Calculated properties

amorphous InGaZnO4 of low density (4.75 g/cm³), In atom (bonded to 5 O; 3.92 Å from the defect) at an O vacancy holding one H (charge -1; as H on metal; the missing O was bonded to 1 In, 1 Ga and 1 Zn; nearest metals In at 2.0 Å, Zn at 2.0 Å, Ga at 2.0 Å, Ga at 3.0 Å and Zn at 3.7 Å)
functional: LAK on r2SCAN geometries
remark: such values missed their lab check, which had only other elements; a learned potential made the glass; it may ionize in a larger cell; metals trap two of the electrons, and in HSE06 such forms are almost never as stable as charge +1
¹¹⁵In quadrupolar coupling constant C_Q: 302 MHz